Calculated properties

[PBE] Ca₂SbCl(112̄0) slab in P3m1, trigonal, 4.6-Å-thick slab: electron affinity = 2.7 eV
[MACE-MPA-0 (machine-learned potential)] KAgIn₂Se₄ in I4̄, tetragonal (remark: doubtful: the cell and its end members may not have kept one structure): ΔE_mix vs. I4̄2d AgInSe₂ and I4̄2d KInSe₂ = 49.16 meV atom⁻¹
[r2SCAN] ordered InP₀.₂As₀.₈ in R3m, rhombohedral: volume = 28 Å3/atom
[PBE] germanium oxide, (001)-oriented slab, ca. 9 Å thick: cell parameter a = 4.487 Å, mean nearest-neighbour (NN) spacing = 1.831 Å, z_max − z_min of the atomic positions = 7.586 Å